Task: estimate the WC result for tetragonal Sn2HgMgP4 [I-4, tetragonal] (-0.8% uniaxial strain along [001]).
Answer: calculated smallest direct gap 0.496 eV